In<sub>12</sub>Ga<sub>3</sub>Si<sub>2</sub>N<sub>13</sub> (C2), far pair by PET-OMat-S (machine-learned potential) -> E(pair) − E(isolated defects) -0.471 eV
Cu<sub>2</sub>In<sub>2</sub>Se<sub>3</sub>S (C2) by r2SCAN meta-GGA -> bulk modulus B<sub>0</sub> 64 GPa
Ca<sub>5</sub>MgGa<sub>2</sub> (Fmmm) by r2SCAN meta-GGA -> electronic density of states near the Fermi level (within about 0.4 eV) 0.830 states/eV per atom
Hf<sub>3</sub>VTe<sub>8</sub> (R-3m), two-dimensional (2D) nanosheet, 1 layer by GAM (remark: doubtful: it includes the strain energy of another functional's geometry) -> formation energy per atom -0.23 eV atom⁻¹
Sc2AlSi2 (P4/mbm), neutral B interstitial, 30-atom cell, from the pure elements by AM05 (remark: doubtful: it includes the strain energy of another functional's geometry) -> formation energy E<sub>f</sub> 0.94 eV
In<sub>4</sub>GaTe<sub>3</sub>Se<sub>2</sub> (R-3m), (11-20) facet, 8.4 Å film by PET-OMat-S (machine-learned potential) -> specific surface energy 0.14 J m⁻²
TiNbMo<sub>2</sub> (P4/mmm), Fe substituting for Mo, 1 in 16 by r2SCAN meta-GGA -> substitution energy E<sub>sub</sub> 0.24 eV
BaCoNiP2 (I-4m2) by HSE06 hybrid DFT -> calculated band gap 0.00 eV
PdCuIn<sub>4</sub> (I422), Au substituting for Pd, 25% Au by r2SCAN+SOC -> electronic density of states near the Fermi level (within about 0.4 eV) 0.365 states/eV per atom
Hf4S5Se3 (P3m1), neutral S vacancy (site 1 of 5), 36-atom cell by r2SCAN+D3(BJ) -> avg. 1NN radial relaxation around the defect (+ outward, − inward) 0.315 Å, displacement d<sub>max</sub> of the most displaced host atom 0.333 Å
Sn<sub>4</sub>GeSe<sub>5</sub> (I4), (110) facet, 13.1 Å film by HISS -> ionisation energy 4.58 eV
TiNbAl<sub>2</sub> (P4/mmm), neutral Nb vacancy defect, 32-atom cell, from the pure elements by HSE06 hybrid DFT (remark: doubtful: it includes the strain energy of another functional's geometry) -> formation energy E<sub>f</sub> 1.93 eV